{"formula": "As1 Co1 Ni1", "sg": "#62", "case": "(010)-oriented surface, 3.5 Å film", "xc": "DFT (PBEsol)", "near-Fermi-level density of states (DOS, window half-width ≈ 0.2 eV) [states/eV per atom]": 1.240, "near-EF spin polarization [%]": -61.30, "max. atomic spin moment ms [μB]": 1.044}